Q: What does B3LYP-D4/C-PCM with 12 explicit outer waters give for [Zn(C$_2$H$_3$N$_4$)(H$_2$O)$_5$]⁺(aq) (octahedral, singlet, ligand bound by 1 ring N; ligand, in any protonation state: 3-amino-1,2,4-triazole)?
A: The Zn–N(ligand ring) bond length (mean) is 2.073 Å, the average Zn–O distance to the coordinated water molecules is 2.179 Å, the no. of H-bonds donated to outer H₂O is 9 and the number of H-bonds accepted by the solute from the outer waters is 7.

Task: estimate the B3LYP-D4/C-PCM with 12 explicit outer waters result for [Zn(C$_6$H$_4$N$_3$)(H$_2$O)$_5$]⁺(aq) (octahedral, singlet, ligand bound by 1 ring N; ligand, in any protonation state: benzotriazole).
Answer: Zn–N(ligand ring) bond length (mean) 2.156 Å, average Zn–O distance to the coordinated water molecules 2.157 Å, no. of H-bonds donated to outer H₂O 10 and number of H-bonds accepted by the solute from the outer waters 7

Q: What does B3LYP-D4/C-PCM with 12 explicit outer waters give for [Zn(C$_2$H$_3$N$_3$)(H$_2$O)$_5$]²⁺(aq) (octahedral, singlet, ligand bound by 1 ring N, protonated at ring N; ligand, in any protonation state: 1,2,4-triazole)?
A: The Zn–N(ligand ring) bond length (mean) is 2.105 Å, the average Zn–O distance to the coordinated water molecules is 2.158 Å, the no. of H-bonds donated to outer H₂O is 11 and the number of H-bonds accepted by the solute from the outer waters is 3.

Task: estimate the B3LYP-D4/C-PCM with 12 explicit outer waters result for [Zn(C$_2$H$_2$N$_3$)(H$_2$O)$_5$]⁺(aq) (octahedral, singlet, ligand bound by 1 ring N; ligand, in any protonation state: 1,2,3-triazole).
Answer: Zn–N(ligand ring) bond length (mean) 2.100 Å, average Zn–O distance to the coordinated water molecules 2.169 Å, no. of H-bonds donated to outer H₂O 8 and number of H-bonds accepted by the solute from the outer waters 7